Formula, Case, Method, Remark, Result
"hydroxylated m-HfO₂(1̄11) surface with terminal OH, bridging OH and H₂O coverages of 2.3, 2.3 and 2.3 nm⁻²", "C atom (in C2H5Zn; bonded to 2 H, C and Zn) of the adsorbed product of the step O-H* + ZnEt2 → O-ZnEt* + C2H6, areal coverage of 0.76 per square nanometer", r2SCAN on r2SCAN+rVV10 geometries, the product may have lower forms, "Bader charge of C (ground state) -0.29 e; Bader charge of C (with the core hole, counting its charge) -1.12 e; adsorbate's gain of Bader electrons with the core hole (which overstates the charge transfer) 0.19"
bare (112̄0) face of 4H-SiC, "surface C atom (bonded to 3 Si, and to C of the adsorbate; level with the adsorbate-free surface's top heavy atom) beside intact adsorbed acetylacetone (enol), areal coverage of 0.93 per square nanometer", r2SCAN on r2SCAN+rVV10 geometries, "at best metastable, as a reacted form is lower", "Bader charge of C (ground state) -2.10 e; Bader charge of C (with the core hole, counting its charge) -2.00 e"
β-Si₃N₄(0001) termination carrying 6.0 OH + 6.0 NH per nm², "C atom (in C12H33N4Zr; bonded to 3 H and C; C-C 1.51 Å) of reacted Zr(NEtMe)4 (turned into C12H33N4Zr (with H from the slab, on O)), areal coverage of 0.67 per square nanometer", r2SCAN on r2SCAN+rVV10 geometries, "the surface is metastable, as it has a lower form; other products may be lower", "Bader charge of C (ground state) 0.03 e; Bader charge of C (with the core hole, counting its charge) -1.12 e; adsorbate's gain of Bader electrons with the core hole (which overstates the charge transfer) 0.06"